Computed values

With HSE06-D3(BJ)//r²SCAN+rVV10, we obtain for the reaction Zr(NMe2)4 → Zr(NMe2)3* + NMe2* (dissociative adsorption) on bare (10-10) surface of wurtzite ZnO (1.34 nm² cell) (remark: r2SCAN+rVV10 missed its lab check on barriers; a higher saddle may lie on the way; crowded by its periodic images; the saddle covers only a later part of the step) a transition-state energy relative to the adsorbed state of 0.13 eV and an apparent activation energy (TS relative to the separated reactants) of -3.85 eV.
With PW6B95-D3(BJ) on a saddle from the learned potential OrbMol-v2, we obtain for the gas-phase ligand exchange TiCpCl3 + Zn(C2H5)2 → Ti(C2H5)CpCl2 + Zn(C2H5)Cl (remark: not checked against measurements; DFT didn't confirm this saddle) a singlet transition-state energy without ZPE relative to the free reactants of 11.6 kJ mol⁻¹.
Calculations on interstitial As in zinc-blende BP [F-43m] (charge +1, no free-carrier scattering) with r²SCAN + T-matrix and Boltzmann transport (remark: this method missed its lab check on dopants that give free carriers) yield a defect concentration giving Δκ_L/κ_L,0 = −10% at 300 K of 8.1e+17 cm⁻³ and a defect concentration giving Δκ_L/κ_L,0 = −50% at 300 K of 1.6e+19 cm⁻³.
Calculations on an O atom (of a hydroxyl; neighbours In at 2.28 Å (which has 6 O), In at 2.41 Å (6 O), In at 2.48 Å (6 O); H at 0.965 Å; 0.97 Å from the defect) at interstitial H (charge +1; as a hydroxyl; nearest metals In at 2.7 Å, Zn at 2.7 Å, Zn at 2.8 Å, In at 2.8 Å and In at 2.9 Å) in a-InGaZnO (In:Ga:Zn = 4:1:1) (1 eV broadening, energy scale calibrated to ZnO's measured peak) with r²SCAN with a full core hole (remark: such values missed their lab check; a learned potential made the glass) yield an E_onset (O K-edge, σ = 0.25 Mb) of 532.62 eV, a center of gravity of the O K-edge absorption from 528 to 548 eV of 538.73 eV, an O K-edge XAS peak position (1st of 3 peaks) of 534.5 eV, a hν at the 2nd of 3 O K-edge absorption maxima of 536.0 eV and an energy of the 3rd of 3 peaks in the O K-edge XAS spectrum of 547.3 eV.